Calculated properties

monoclinic La3O7W (12-1) in P2_1/m, top layer half a layer of O, then O and O, from the bulk band edges / r2SCAN+U / ionisation energy: 3.81 eV